DFT results

PBEsol0 predicts that BaYS₂F (P4/mmm) has a calculated smallest valence-to-conduction band gap at the same k-point of 3.858 eV.
HSE06 predicts that Cs₂YbCl₄ (I4/mmm) (at 4.5 GPa) (remark: doubtful) has a calculated smallest valence-to-conduction band gap at the same k-point of 3.073 eV.
MS2 gives BaSrMgWO₆ (F4̄3m) (at 7.5 GPa) a calculated smallest valence-to-conduction band gap at the same k-point of 3.086 eV.
r2SCAN+SOC predicts that KInS (P21/m) (+2% biaxial strain in the (001) plane) has a calculated smallest valence-to-conduction band gap at the same k-point of 1.620 eV.
HLE16 gives MgCd₂ZnSO₃ (Pm) (+1.6% uniaxial strain along [010], other dimensions held) a calculated smallest valence-to-conduction band gap at the same k-point of 2.297 eV.
CAM-B3LYP predicts that MgTl₂SiSe₄ (I4̄2m) (-1% biaxial strain in the (001) plane) has a calculated smallest valence-to-conduction band gap at the same k-point of 3.512 eV.
PBEsol gives chalcopyrite AgAlS2 (I-42d) (-1.2% biaxial strain in the (110) plane) a calculated smallest valence-to-conduction band gap at the same k-point of 1.850 eV. Measurements on unstrained AgAlS2 (chalcopyrite, I-42d) find a band gap of 3.13 eV.
HSE06 predicts that CuCd₂GaTe₄ (I4̄) has a calculated smallest valence-to-conduction band gap at the same k-point of 1.256 eV.
LDA gives K₃RbAu₂Sb₂ (Pm) a calculated smallest valence-to-conduction band gap at the same k-point of 0.940 eV.
PBEsol gives SrCaNBr (R3̄m) (on the lattice of SrCaNI) a calculated smallest valence-to-conduction band gap at the same k-point of 1.959 eV.
HSE06 predicts that SnSi₉ (I4̄) (on the lattice of GeSi9) has a calculated smallest valence-to-conduction band gap at the same k-point of 1.757 eV.
SCAN0 predicts that BiAlTe3 (P21/m) has a calculated smallest valence-to-conduction band gap at the same k-point of 1.201 eV.